DFT results

1. Au/Pd(100) (ε = −2%, T = 345 K, F = 0.05 ML/s): VASP (PBE) downward interlayer diffusion barrier 0.488 eV, base-10 logarithm of the areal density of islands in cm⁻² 12.28, exposed seed fraction at a nominal coverage of 1 ML 1.64 %, fraction of atoms exchanged into the seed layer 0.0 %